DFT results

Within r2SCAN+rVV10, the reaction H* + H* → H2(g) (recombinative desorption) at two bonded surface atoms (In-H and P-H) on otherwise clean InP(111)A with the 2×2 reconstruction (1.80 nm² simulation cell) is found to have a zero-point correction to the activation barrier of -0.10 eV and a zero-point correction to the reaction energy (to the separated products) of -0.11 eV.